Calculated properties

r²SCAN+rVV10 predicts that KCuTe (space group P63/mmc) has an elongation of the equilibrium shape of 1.01, a flatness of the equilibrium shape of 1, a mean surface energy of the equilibrium shape of 0.47 J/m², a formation energy of a 5 nm particle of -0.582 eV per atom and a sphericity of the equilibrium shape of 0.94.